{"compound": "Be3 Rh1", "space_group": "P6_3/mmc, No. 194", "method": "DFT (PBE)", "mass per unit volume [g/cc]": 5.72, "signed distance to the hull of all other phases (positive above) [meV atom⁻¹]": 1, "cohesion energy [eV per atom]": 4.67, "density of states at the Fermi energy [per eV per atom]": 0.29}
{"compound": "CsLaO2", "space_group": "P63/mmc", "method": "DFT (PBE)", "mass per unit volume [g/cc]": 5.86, "cohesion energy [eV per atom]": 5.35}
{"compound": "Tl4Pb3P4S15", "space_group": "P1", "method": "DFT (r2SCAN)", "mass per unit volume [g/cc]": 4.77, "signed distance to the hull of all other phases (positive above) [meV atom⁻¹]": 35, "cohesion energy [eV per atom]": 3.37}
{"compound": "Co1 O6 Pa2", "space_group": "I4/mmm, No. 139", "method": "r²SCAN+U", "mass per unit volume [g/cc]": 9.28}
{"compound": "Co1 Cs1 H3", "space_group": "P6_3/mmc, No. 194", "method": "DFT (r2SCAN)", "mass per unit volume [g/cc]": 4.24, "signed distance to the hull of all other phases (positive above) [meV atom⁻¹]": -24, "cohesion energy [eV per atom]": 2.71, "density of states at the Fermi energy [per eV per atom]": 0.05}
{"compound": "KMn2H5", "space_group": "I222", "method": "DFT (r2SCAN)", "mass per unit volume [g/cc]": 2.26, "signed distance to the hull of all other phases (positive above) [meV atom⁻¹]": 157, "cohesion energy [eV per atom]": 2.36}
{"compound": "Ca5 N6 Ti2", "space_group": "Cm, No. 8", "method": "DFT (r2SCAN)", "mass per unit volume [g/cc]": 3.10, "cohesion energy [eV per atom]": 5.14}
{"compound": "Ag1 F4 In1", "space_group": "I4_1/a, No. 88", "method": "DFT (r2SCAN)", "mass per unit volume [g/cc]": 6.10, "signed distance to the hull of all other phases (positive above) [meV atom⁻¹]": 65, "cohesion energy [eV per atom]": 3.65}
{"compound": "Bi4 K4 Li3 Na5", "space_group": "P-43m, No. 215", "method": "DFT (PBE)", "mass per unit volume [g/cc]": 4.00, "signed distance to the hull of all other phases (positive above) [meV atom⁻¹]": 41, "cohesion energy [eV per atom]": 1.89}
{"compound": "CaTa2O6 (calcium metatantalate)", "space_group": "Pmc2_1, No. 26", "method": "DFT (PBE)", "mass per unit volume [g/cc]": 6.93, "signed distance to the hull of all other phases (positive above) [meV atom⁻¹]": 21, "cohesion energy [eV per atom]": 7.10}
{"compound": "CrVO4 (chromium vanadate)", "space_group": "C2, No. 5", "method": "DFT (r2SCAN)", "mass per unit volume [g/cc]": 4.29, "signed distance to the hull of all other phases (positive above) [meV atom⁻¹]": 89, "cohesion energy [eV per atom]": 5.66}
{"compound": "H3B7O9", "space_group": "R3", "method": "DFT (PBE)", "mass per unit volume [g/cc]": 0.72, "cohesion energy [eV per atom]": 6.00}
{"compound": "Ce1 Eu1 Pt2", "space_group": "Fm-3m, No. 225", "method": "DFT (PBE)", "mass per unit volume [g/cc]": 12.32, "signed distance to the hull of all other phases (positive above) [meV atom⁻¹]": 70, "cohesion energy [eV per atom]": 5.30, "density of states at the Fermi energy [per eV per atom]": 2.73}
{"compound": "B2 Ba2 Ir1 Pt2", "space_group": "C2/m, No. 12", "method": "DFT (r2SCAN)", "mass per unit volume [g/cc]": 11.35, "cohesion energy [eV per atom]": 5.57, "density of states at the Fermi energy [per eV per atom]": 0.40}
{"compound": "Bi1 Br6 Cs2 Ga1", "space_group": "C2/m, No. 12", "method": "rev-vdW-DF2", "mass per unit volume [g/cc]": 4.48}
{"compound": "Fr3SnBr5", "space_group": "Pnma", "method": "r²SCAN+rVV10", "mass per unit volume [g/cc]": 5.05, "signed distance to the hull of all other phases (positive above) [meV atom⁻¹]": 31}